DFT-HSE06 gives the (101) surface of TiVZn4 (P4/mmm) (10.6 Å film) a calculated band gap E_g of 0.00 eV.

DFT-HSE06 gives the (010) surface of CuNi3Sn2Sb (Cm) (9.9 Å film) a calculated band gap E_g of 0.00 eV.

DFT-PBEsol predicts that MnCo3B2(110) surface (Fmm2) (5.4 Å thick film) has a calculated band gap E_g of 0.00 eV.

DFT-HSE06 gives Ni6AuAg3InSn (P3m1) a calculated band gap E_g of 0.00 eV.